First-principles data

The (0001) surface of Sr3RhN3 (P63/m) (13.1 Å film) was studied in HISS (remark: doubtful), where its calculated VBM–CBM gap equals 0.38 eV. the (001) tetragonal CoNi4 surface (I4/m) (6.9-Å-thick slab) was studied in r²SCAN, where its electronic density of states near the Fermi level (within about 0.2 eV) equals 1.120 states/eV per atom, its DOS spin polarization near E_F equals -74.79 % and its highest spin moment of any atom equals 2.129 Bohr magnetons. Within PET-MAD-S 1.6 (machine-learned potential), tetragonal Ru2CuAl3 (P4/mmm) is found to have a V/N of 13.1 Å³ per atom. A silicon dopant on a gallium site (SiGa) (site 1 of 2) in rhombohedral In2GaAs3 (R3) (sublattice concentration 1/4) was studied in PBEsol (remark: doubtful), where its energy of substitution equals 1.10 eV. the (001) monoclinic MnAu2Ag6 surface (C2/m) (12.1-Å-thick slab) was studied in r²SCAN, where its electron work function equals 4.25 eV. Within r²SCAN, MgLa2Ni4Ge3 (P-4m2) is found to have an electronic density of states near the Fermi level (within about 0.4 eV) of 0.692 states/eV per atom. Within PET-OMAD-S (machine-learned potential), triclinic Ni8PtSi3 (P1) (well-separated dopants) (remark: doubtful: the cells may differ in a second way, such as a distortion that only some of them made, so their differences needn't come from the stated change) is found to have a pair interaction energy (negative = attractive) of -0.057 eV. tetragonal La8As5P (I-4) was studied in vdW-DF3-opt1, where its electronic density of states near the Fermi level (within about 0.4 eV) equals 0.850 states/eV per atom. Within PBEsol, monoclinic BaWO4 (P21/m) is found to have a V/N of 14.5 Å³ per atom. Within r2SCAN+D3(BJ), a titanium dopant on a lanthanum site (TiLa) in rhombohedral LaAlB2O6 (R-3) (sublattice concentration 1/4) is found to have a net spin magnetisation per cell of 1 Bohr magnetons and a highest spin moment of any atom of 0.856 Bohr magnetons. Within HSE06+D3(BJ), a 2D sheet of monoclinic Hf3Ti2S2Se8 (C2/m) (1-layer) is found to have a calculated lowest direct bandgap of 0.818 eV. The (101) surface of NaTlO2 (I41/amd) (12.8 Å film) was studied in OFR2, where its calculated lowest direct bandgap equals 1.229 eV. Within r²SCAN, Cd4SSe2Te (Amm2) is found to have an electron effective mass m* of 0.10 m_e. Within PBEsol, monoclinic Pd8Cu3 (C2/m) is found to have a compression modulus of 194 GPa. monoclinic CoPdAu2Sn4 (C2/m) was studied in PBEsol, where its θ_D^el equals 225.4 K. Within HSE06, an antimony dopant on a selenium site (SbSe) in orthorhombic TiSnS3Se (Imm2) (sublattice concentration 1/6) is found to have an electronic density of states near the Fermi level (within about 0.4 eV) of 0.143 states/eV per atom.